V_P + F near the Al₂O₃/InP(001) interface with In termination, 2.0 Å from interface 1 into the InP, whose upper (001) face is cation-terminated and abuts Al₂O₃; TASK (remark: one site in one model; one charge is only metastable; includes a wider rearrangement of the stack; its depth differs with its charge; the same calculation in HSE06 missed its lab check); (+1/0) charge transition level above the VBM of InP -0.32 eV